| formula | symmetry | system | theory | remark | work function [eV] |
|---|---|---|---|---|---|
| AgCuAu2Sn2 | Cmme | (110) surface, 8.0 Å film | r2SCAN | - | 4.5 |
| rhombohedral Co₃Ni intermetallic | R-3m, rhombohedral | (11-20) surface, 3.7 Å film | HSE03 | - | 4.0 |
| monoclinic yttrium hafnium phosphide Y₅HfP₆ | C2/m, monoclinic | (010) surface, 11.7 Å film | r²SCAN+SOC | - | 3.2 |
| tetragonal Y₂AuAg₃ intermetallic | P4mm, tetragonal | (110) surface, 10.4 Å film | PBEsol | - | 3.7 |
| FeRh2In | Fm-3m | (110) surface, 4.4 Å film | HSE12s | - | 4.4 |
| VNi intermetallic | - | thin film exposing the (110) face, about 9 Å thick ({100} on the underlying cubic axes), with Pt for the outermost Ni | r2SCAN | - | 4.8 |
| tetragonal V₄CrMn intermetallic | P4/mmm, tetragonal | (110) surface, 8.1 Å film | HSE06 | - | 4.8 |
| tetragonal Mg₃Sc₄Cu intermetallic | P4/mmm, tetragonal | (110) surface, 4.6 Å film | PBEsol | - | 3.5 |
| Zr2TaSnSe8 | - | neutral Se vacancy (site 4 of 8) in a sheet, 36-atom cell | HSE06 | - | 5.2 |
| zirconium telluride ZrTe | - | Zr_{Te}[0] in a sheet, 36-atom cell | r²SCAN+D3(BJ)-ATM | doubtful | 3.8 |
| strontium gold germanide Sr₃Au₂Ge₂ | - | thin film exposing the (001) face, about 14 Å thick (on the ordered crystal's own axes) | r2SCAN | - | 3.0 |
| HfPd4Zn5 | P4/mmm | (101) surface, 9.1 Å film | PBEsol | - | 4.4 |
| hexagonal CrRu₂ intermetallic | P6₃/mmc, hexagonal | (10-10) surface, 10.7 Å film | LDA | - | 4.3 |
| W3GaAl3Ge2 | C2 | (001) surface, 13.3 Å film | optPBE-vdW | - | 4.5 |
| Co2Pt2NiAl | - | (010) film, about 7 Å thick (on the ordered crystal's own axes), with Cu for the outermost Al | PBEsol | - | 5.0 |
| tetragonal neodymium ruthenium germanide NdRu₂Ge₂ | I4/mmm, tetragonal | (100) surface, 6.3 Å film | r²SCAN+rVV10 | - | 4.3 |
| WRu3 | I4/mmm | (100) surface, 9.5 Å film | PBEsol | - | 4.8 |
| cubic sodium molybdenum fluoride NaMoF₆ | Fm-3m, cubic | (001) surface, 8.3 Å film | PBEsol | - | 5.5 |
| ScCuIn | P-62m | (10-10) surface, 12.7 Å film | r²SCAN+SOC | - | 3.8 |
| TaRh4Al5 | P4/mmm | (110) surface, 6.2 Å film | PBEsol | - | 4.7 |
| Sc4Au3In | R-3m | (11-20) surface, 12.0 Å film | PBEsol | - | 3.8 |
| monoclinic Zr₄Se₃Te₅ | Pm, monoclinic | two-dimensional crystal, 2 layers | LDA | doubtful | 5.1 |
| tetragonal CaSc₄Ga₅ intermetallic | P4/mmm, tetragonal | (110) surface, 9.5 Å film | v2-sregTM | - | 3.7 |
| Ti2NbRu3 | P4/mmm | (101) surface, 8.7 Å film | BEEF-vdW | - | 4.0 |
| Ti3Ru | P4/mmm | (110) surface, 8.6 Å film | rVV10 | - | 4.3 |
| orthorhombic indium aluminum antimonide In₂AlSb₃ | Cmc2₁, orthorhombic | (010) surface, 9.1 Å film | LDA | - | 4.5 |
| oP10-CrB₄ | - | (001) surface, 8.5 Å film | BEEF-vdW | - | 5.0 |
| Sc3Au2CuZn3 | P-62m | (10-10) surface, 18.2 Å film | r2SCAN | - | 3.6 |
| Ni₂AgSn intermetallic | - | thin film exposing the (100) face, about 9 Å thick ({0001} on the underlying hexagonal axes), with Bi for the outermost Sn | HSE12 | - | 4.4 |
| ScZrP2 | P4/mmm | (110) surface, 10.5 Å film | HSE12s | doubtful | 3.6 |
| NbMo intermetallic | - | thin film exposing the (110) face, about 9 Å thick, with Ti for the outermost Nb | r2SCAN | - | 4.4 |
| tetragonal lutetium iron germanide LuFe₄Ge₂ | P4₂/mnm, tetragonal | (100) surface, 10.5 Å film | r2SCAN | doubtful | 4.5 |